formula & space group & case & functional & remark & result \\
\hline
tetragonal BaO2 & I4/mmm, No. 139 & Sc_Ba, 12.5% Sc & MN15-L & - & cell spin magnetic moment 1 Bohr magnetons; maximum atom-resolved spin moment 0.691 Bohr magnetons \\
Al6NiFe5 & Cmmm, No. 65 & - & PBEsol & - & frequency of the lowest Γ-point optical mode (negative values denote imaginary frequencies) 130.2 cm-1 \\
rhombohedral perovskite AlLaO3 & - & Zn_Al, 1 in 14 & MACE-MPA-0 (machine-learned potential) & - & substitution energy 5.14 eV \\
Mo5W6Nb & Immm, No. 71 & neutral V_W (next to 6 Mo and 2 Nb), 24-atom cell & PBEsol & - & density of states within about 0.4 eV of the Fermi energy 0.586 states/eV per atom \\
(110)-oriented CaBa2TeO6 surface & Fm-3m, No. 225 & 11.8 Å film & MS0 & - & calculated band-gap energy 2.95 eV \\
Al9InSb10 & P1, No. 1 & neutral V_Al (site 3 of 9), 40-atom cell, from the pure elements & PBEsol & doubtful & defect formation enthalpy ΔH_f 2.36 eV \\
(100)-oriented AlIn2N3 surface & I-4m2, No. 119 & 10.1 Å film & PBEsol & - & VBM depth below vacuum 5.37 eV \\
Ga2AlInSe6 & Cm & - & rev-vdW-DF2 & - & hole eff. mass (directional harmonic avg.) 0.645 m_0; GaAlSe3–GaInSe3 mixing energy (Cmc21 endmembers as reference) 5.099 meV/atom \\